[vdW-DF2] Pb2Sn2Se3Te in Cm, No. 8: directionally averaged hole effective mass (harmonic mean) = 0.253 mₑ
[vdW-DF-cx] K2ThSnS4 in P2/m, No. 10: directionally averaged hole effective mass (harmonic mean) = 0.597 mₑ
[r2SCAN] CaYAuTe3 in Cmcm, No. 63: directionally averaged hole effective mass (harmonic mean) = 0.319 mₑ, largest normal-mode wavenumber at the simulation cell's Brillouin-zone center = 178.7 1/cm
[rev-vdW-DF2] AlSiTe in R-3m: directionally averaged hole effective mass (harmonic mean) = 0.303 mₑ, G_VRH = 21.37 GPa, E_Hill = 52.45 GPa, elastic tensor component C11 = 94.98 GPa, elastic tensor component C12 = 24.35 GPa
[PBEsol] IrAsS in Pca2_1, No. 29 (remark: doubtful): directionally averaged hole effective mass (harmonic mean) = 0.597 mₑ
[r2SCAN] GaAl2BSb4 in Pm, No. 6: directionally averaged hole effective mass (harmonic mean) = 0.138 mₑ, largest normal-mode wavenumber at the simulation cell's Brillouin-zone center = 518.5 1/cm, enthalpy of mixing ΔH_mix from the Pmm2 end members GaAl3Sb4 and GaB3Sb4 = 61.59 meV per atom
[r²SCAN+rVV10] ScSi2NbO8 in I-4, No. 82: directionally averaged hole effective mass (harmonic mean) = 1.485 mₑ
[N12] Sr2SnS3Se in Ama2: directionally averaged hole effective mass (harmonic mean) = 1.751 mₑ
[AK13] NaLi2AgI4 in I-42m, No. 121 (remark: doubtful): directionally averaged hole effective mass (harmonic mean) = 2.138 mₑ
[LDA] BiSb3O6 in Pc: directionally averaged hole effective mass (harmonic mean) = 0.975 mₑ
[PBEsol] MgZn3TeS2Se in Amm2, No. 38: directionally averaged hole effective mass (harmonic mean) = 0.371 mₑ, G_VRH = 24.00 GPa, E_Hill = 63.31 GPa, largest normal-mode wavenumber at the simulation cell's Brillouin-zone center = 371.2 1/cm, enthalpy of mixing ΔH_mix from the Amm2 end members MgZn3S3Se and MgZn3Te3Se = 56.72 meV per atom, ν_VRH = 0.319
[PBEsol] PbCd5Se6 in R3, No. 146: directionally averaged hole effective mass (harmonic mean) = 0.934 mₑ, G_VRH = 9.07 GPa, E_Hill = 25.41 GPa, elastic tensor component C11 = 61.04 GPa, elastic tensor component C12 = 43.11 GPa
[r2SCAN] Pb3STeSe in Cmcm, No. 63: directionally averaged hole effective mass (harmonic mean) = 0.152 mₑ
[LDA] IrSF in P3m1, No. 156: directionally averaged hole effective mass (harmonic mean) = 1.382 mₑ
[PBEsol] Pb2AlTaO6 in Pmm2: directionally averaged hole effective mass (harmonic mean) = 0.460 mₑ, G_VRH = 108.7 GPa, E_Hill = 273.4 GPa, ν_VRH = 0.258, aggregate compressional wave velocity VP = 5.828 km s⁻¹
[GLLB-SC] Hf2N2Se in Immm: directionally averaged hole effective mass (harmonic mean) = 0.342 mₑ